Simulation summary

- K2Na2PbO4 in C2/m: DFT-PBEsol shear modulus (Hill average) 25.79 GPa, Young's modulus (Hill average) 65.08 GPa, Poisson's ratio (Hill average) 0.262, longitudinal speed of sound in a polycrystal 4.298 km/s, transverse speed of sound in a polycrystal 2.442 km/s
- orthorhombic Ag₂ZnIn in Cmmm: MACE-MPA-0 (machine-learned potential) shear modulus (Hill average) 11.56 GPa, Young's modulus (Hill average) 32.69 GPa, Poisson's ratio (Hill average) 0.414, longitudinal speed of sound in a polycrystal 2.993 km/s, transverse speed of sound in a polycrystal 1.147 km/s, elastic Debye temperature 145.9 K
- AlPS4 in I-4: PET-OMAD-S+D3(BJ) (machine-learned potential) shear modulus (Hill average) 16.70 GPa, Young's modulus (Hill average) 42.02 GPa, elastic constant C11 51.60 GPa, elastic constant C12 3.46 GPa, elastic constant C13 31.17 GPa, elastic constant C33 47.62 GPa
- trigonal BaInSb in P3m1: PET-MAD-S 1.6 (machine-learned potential) shear modulus (Hill average) 15.76 GPa, Young's modulus (Hill average) 40.99 GPa, elastic constant C11 62.94 GPa, elastic constant C12 20.94 GPa, elastic constant C13 27.58 GPa, elastic constant C33 37.28 GPa
- trigonal Hg₄SSe₂Te in P3m1: Stillinger-Weber (force field) shear modulus (Hill average) 17.26 GPa, Young's modulus (Hill average) 46.53 GPa, elastic constant C11 72.63 GPa, elastic constant C12 40.03 GPa, elastic constant C13 37.76 GPa, elastic constant C33 82.33 GPa
- orthorhombic Y₂Mn₂FeCoGe₄ in C222: PET-OMat-S (machine-learned potential) shear modulus (Hill average) 52.35 GPa, Young's modulus (Hill average) 134.9 GPa, highest zone-centre vibration of the computed cell 287.6 cm⁻¹, energy of mixing from YMnFeGe2 and YMnCoGe2 in the I-4m2 structure 0.038 meV/atom, Poisson's ratio (Hill average) 0.289, longitudinal speed of sound in a polycrystal 5.041 km/s
- tetragonal La₃Zn₂Sn in P4/mmm: SevenNet-l3i5 (machine-learned potential) shear modulus (Hill average) 13.97 GPa, Young's modulus (Hill average) 38.02 GPa, elastic constant C11 54.16 GPa, elastic constant C12 41.74 GPa, elastic constant C13 40.30 GPa, elastic constant C33 55.42 GPa
- tetragonal BeCdSi₂P₄ in I4̄: PET-MAD-S 1.6 (machine-learned potential) shear modulus (Hill average) 50.07 GPa, Young's modulus (Hill average) 125.6 GPa, elastic constant C11 132.0 GPa, elastic constant C12 60.41 GPa, elastic constant C13 62.97 GPa, elastic constant C33 130.6 GPa
- cubic Cs₂PdH₆ in Fm3̄m: PET-OMAD-S (machine-learned potential) shear modulus (Hill average) 5.55 GPa, Young's modulus (Hill average) 14.54 GPa, elastic constant C11 20.35 GPa, elastic constant C12 9.05 GPa, elastic constant C44 5.48 GPa, Poisson's ratio (Hill average) 0.311
- MgCdVO4 in Cm: HSE12 shear modulus (Hill average) 48.99 GPa, Young's modulus (Hill average) 131.1 GPa, highest zone-centre vibration of the computed cell 765.7 cm⁻¹, largest spin moment on one atom 0.846 μB, Poisson's ratio (Hill average) 0.338, longitudinal speed of sound in a polycrystal 6.385 km/s
- monoclinic Sr₂Bi₂O₂Te₃ in C2/m: DFT-PBEsol shear modulus (Hill average) 18.82 GPa, Young's modulus (Hill average) 47.97 GPa, Poisson's ratio (Hill average) 0.274, longitudinal speed of sound in a polycrystal 2.987 km/s, transverse speed of sound in a polycrystal 1.666 km/s
- cubic Au₄Ca₄BiSb₃ in P4̄3m: PET-MAD-S 1.6 (machine-learned potential) shear modulus (Hill average) 30.17 GPa, Young's modulus (Hill average) 77.00 GPa, highest zone-centre vibration of the computed cell 208.6 cm⁻¹, energy of mixing from AuCaBi and AuCaSb in the F-43m structure 1.227 meV/atom, Poisson's ratio (Hill average) 0.276, longitudinal speed of sound in a polycrystal 3.487 km/s
- monoclinic CoSi in C2/m: PET-OMAD-S (machine-learned potential) shear modulus (Hill average) 51.45 GPa, Young's modulus (Hill average) 141.7 GPa, Poisson's ratio (Hill average) 0.377, longitudinal speed of sound in a polycrystal 6.555 km/s, transverse speed of sound in a polycrystal 2.911 km/s, elastic Debye temperature 428.4 K [lab value: CoSi (P213): Debye temperature 510 K (calorimetric)]
- rhombohedral SrBi₂ZrO₆ in R3̄: DFT-PBEsol shear modulus (Hill average) 41.68 GPa, Young's modulus (Hill average) 105.7 GPa, elastic constant C11 151.3 GPa, elastic constant C12 71.68 GPa, elastic constant C13 34.14 GPa
- Zr4C2SbTe in P-6m2: DFT-PBEsol shear modulus (Hill average) 76.37 GPa, Young's modulus (Hill average) 195.4 GPa, elastic constant C11 214.4 GPa, elastic constant C12 114.2 GPa, elastic constant C13 103.7 GPa, elastic constant C33 261.4 GPa
- orthorhombic Rb₂AuBi in Cmcm: MACE-MPA-0 (machine-learned potential) shear modulus (Hill average) 5.35 GPa, Young's modulus (Hill average) 14.38 GPa, Poisson's ratio (Hill average) 0.343, longitudinal speed of sound in a polycrystal 1.954 km/s, transverse speed of sound in a polycrystal 0.955 km/s, elastic Debye temperature 92.76 K
- hexagonal Y₃CoAl₃Si₂ in P6̄2m: SevenNet-0 (machine-learned potential) shear modulus (Hill average) 27.97 GPa, Young's modulus (Hill average) 75.67 GPa, elastic constant C11 108.9 GPa, elastic constant C12 69.40 GPa, elastic constant C13 68.70 GPa, elastic constant C33 146.1 GPa
- Cs3RbCl4 in Cmmm: DFT-PBEsol shear modulus (Hill average) 6.98 GPa, Young's modulus (Hill average) 18.14 GPa, Poisson's ratio (Hill average) 0.299, longitudinal speed of sound in a polycrystal 2.723 km/s, transverse speed of sound in a polycrystal 1.458 km/s
- monoclinic ZnCdAl₂Ga₂O₈ in C2/m: HISS shear modulus (Hill average) 96.11 GPa, Young's modulus (Hill average) 251.2 GPa, highest zone-centre vibration of the computed cell 756.8 cm⁻¹, energy of mixing from ZnCdGa4O8 and ZnCdAl4O8 in the C2/m structure 21.09 meV/atom, Poisson's ratio (Hill average) 0.307, longitudinal speed of sound in a polycrystal 7.724 km/s
- Zr2Ti3Ir in R-3m: SevenNet-0 (machine-learned potential) shear modulus (Hill average) 16.68 GPa, Young's modulus (Hill average) 48.18 GPa, elastic constant C11 149.7 GPa, elastic constant C12 127.8 GPa, elastic constant C13 136.3 GPa, elastic constant C33 248.2 GPa
- KNaTeBr6 in P312: PET-OMat-S (machine-learned potential) shear modulus (Hill average) 3.26 GPa, Young's modulus (Hill average) 8.68 GPa, elastic constant C11 16.04 GPa, elastic constant C12 8.74 GPa, elastic constant C13 5.84 GPa, elastic constant C33 8.91 GPa
- BaGa3Si in I4mm: PET-MAD-S 1.6 (machine-learned potential) shear modulus (Hill average) 26.90 GPa, Young's modulus (Hill average) 68.94 GPa, elastic constant C11 71.16 GPa, elastic constant C12 52.67 GPa, elastic constant C13 33.68 GPa, elastic constant C33 90.69 GPa
- trigonal Ga₂AlP₂Sb in P3m1: PET-MAD-S 1.6 (machine-learned potential) shear modulus (Hill average) 39.46 GPa, Young's modulus (Hill average) 98.96 GPa, elastic constant C11 122.5 GPa, elastic constant C12 39.59 GPa, elastic constant C13 34.62 GPa, elastic constant C33 141.7 GPa
- cubic Ce₃FeN in Pm3̄m: MACE-MPA-0 (machine-learned potential) (remark: not the ground state) shear modulus (Hill average) 19.77 GPa, Young's modulus (Hill average) 53.97 GPa, elastic constant C11 112.8 GPa, elastic constant C12 43.62 GPa, elastic constant C44 13.34 GPa, Poisson's ratio (Hill average) 0.365